Simulation summary

Formula; Symmetry; Case; Method; Strain normal to the (110) plane [%]
Mg3FeTe4 (magnesium iron telluride); P-4m2, No. 115; +2.4% biaxial strain in the (110) plane; DFT (LDA); -3.507
CoNi2Si6 (cobalt nickel silicide); I4/mmm, No. 139; +0.5% biaxial strain in the (110) plane; DFT-PBE; -0.559
HfTiNbN3 (hafnium titanium niobium nitride); I4mm, No. 107; +1.5% biaxial strain in the (110) plane; DFT-PBEsol; -0.585
collapsed tetragonal Ca122; I4/mmm, No. 139; -1.6% biaxial strain in the (110) plane; DFT-PBEsol; 0.881
Co2NiSi6; I4/mmm; +0.8% biaxial strain in the (110) plane; DFT-PBE; -0.936
Pb2AlNbO6 (lead aluminum niobium oxide); P4/mmm, No. 123; +1.2% biaxial strain in the (110) plane; DFT-PBEsol; -0.840
Nb3ZrO8; I-42m; -0.75% biaxial strain in the (110) plane; DFT-PBEsol; 1.077
Nb6PtPd intermetallic; P4/mmm, No. 123; +1% biaxial strain in the (110) plane; DFT-PBE; -1.025
Y2ScInN4 (yttrium scandium indium nitride); I4/mmm, No. 139; +2% biaxial strain in the (110) plane; DFT-PBE; -0.997
ordered Hf0.5Zr0.5O2; P-4m2, No. 115; +0.8% biaxial strain in the (110) plane; DFT-PBEsol; -0.329
TiIrCo2; P4/mmm; -0.5% biaxial strain in the (110) plane; DFT-r2SCAN; 0.316
GdVO4; I41/amd; +1% biaxial strain in the (110) plane; DFT-PBE; -1.341
Ga2AlAs3 (gallium aluminum arsenide); P-4m2, No. 115; +1.5% biaxial strain in the (110) plane; DFT-PBEsol; -1.460
Al2GaAs3; I-4m2; +2% biaxial strain in the (110) plane; DFT (LDA); -2.029
CuAu-I-type GaSb0.5As0.5; -; -0.8% biaxial strain in the (110) plane; DFT-PBE; 0.724
Co2Ni3Cu3 intermetallic; P4mm, No. 99; -1% biaxial strain in the (110) plane; DFT-PBEsol; 1.314
RuCuAl4 intermetallic; P4/mmm, No. 123; -1.5% biaxial strain in the (110) plane; DFT-PBEsol; 1.573
TaAs; I41md; -1.5% biaxial strain in the (110) plane; DFT-PBEsol; 0.659
RuNiCu3; I4mm; -2.4% biaxial strain in the (110) plane; DFT-r2SCAN; 3.038
Lu2ScInN4; I-4m2; -0.75% biaxial strain in the (110) plane; DFT-PBEsol; 0.434
Co2ZrSi2; I4/mmm; -1% biaxial strain in the (110) plane; DFT-PBE; 0.610
LuBa2Cu3O6 (lutetium barium copper oxide); P4/mmm, No. 123; +1% biaxial strain in the (110) plane; DFT-r2SCAN; -0.521
ordered Sn0.25Ge0.75; P-4m2, No. 115; -1% biaxial strain in the (110) plane; DFT-PBEsol; 0.867
ordered Ta0.5Nb0.5C; P4/mmm, No. 123; -1.5% biaxial strain in the (110) plane; DFT-PBEsol; 0.452